Calculated properties

formula  symmetry  case  functional  mean binding energy Eb of the Li atoms [eV]  mean deinsertion voltage from the starting composition to the Li-free host [V]  (V_filled − V_empty)/V_empty for Li insertion [%]  computed Eg (Li fully extracted) [eV]
Li2Ni5MnO8  P4_122, no. 91  element: Li  r2SCANh  3.65  3.65  1.6  1.86